First-principles data

| Compound | Space group | System | Method | Remark | Result |
|---|---|---|---|---|---|
| WMoN2 | P-3m1 | +2.4% biaxial strain in the (10-10) plane, other dimensions held | WC | - | density of states N(E) averaged over approximately E_F ± 0.2 eV 0.484 states/eV per atom; avg. Fermi velocity v_F 6.897 10⁵ m/s; E(ε) − E(0) 33.32 meV/atom; average in-plane stress (tensile positive) 20.70 GPa |
| AlHf2NbO8 | Cmm2 | - | GGA-PBE | doubtful | electron effective mass 1.12 m_0 |
| BaPbS4Sn2 | #12 | +1.5% biaxial strain in the (010) plane | GGA-PBE | - | volume per atom 28.5 A^3/atom |
| AlLuO6Sc2 | #146 | - | GGA-PBE | - | D_calc 5.599 g cm⁻³; mean nearest-neighbor separation 2.007 Å; cell parameter a 5.301 Å; c-axis length 14.18 Å; average nearest-neighbor distance at the 3-coordinate Lu site 2.130 Å |
| ordered Ti0.5Zr0.5WSi2 | #25 | - | MS2 | doubtful: it includes the strain energy of another functional's geometry | E_form -0.14 eV atom⁻¹ |
| Ba4O12SnZr3 | #123 | -2% biaxial strain in the (001) plane | GGA-PBEsol | - | hole effective mass (harmonic mean over directions) 1.652 m_0; E(ε) − E(0) 13.52 meV/atom; average in-plane stress (tensile positive) -7.808 GPa |
| Co6TaV | #187 | at 12 GPa | r²SCAN | - | calculated band-gap energy 0.00 eV |
| Al7Co | #47 | +1.5% biaxial strain in the (001) plane | GGA-PBEsol | - | density of states N(E) averaged over approximately E_F ± 0.2 eV 0.365 states/eV per atom; E(ε) − E(0) 4.038 meV/atom; average in-plane stress (tensile positive) 2.818 GPa |